First-principles data

Compound & Case & Theory & Remark & Transition-state energy relative to the separated reactants [eV] & ΔE‡ (from the adsorbed state) [eV] & Shift of the transition-state energy by the inhibitor, inhibited less uninhibited surface, each at its best site [eV] \\
\hline
amorphous HfO2 with 6.7 OH per nm² & reaction HfCl4 → HfCl3* + Cl* at a full inhibitor layer of butyl(dimethylamino)dimethylsilane (bound by SiMe2(nBu)(NMe2) + H* → SiC6H15* + C2H7N; 2.5 per nm²), less one molecule per cell,, 1.19 nm² cell & optB88-vdW//r2SCAN+rVV10 & not checked against measurements; an unconfirmed saddle; one patch of a glass that a learned potential made & -0.26 & 1.38 & 1.74 \\